Simulation summary

TaSrF$_7$ (010) surface (No. 11), 14.4 Å thick film by r2SCAN => electron affinity (EA) 3.7 eV
SnSrS$_2$ (100) surface (No. 11), 8.4 Å thick film by LDA => electron affinity (EA) 3.4 eV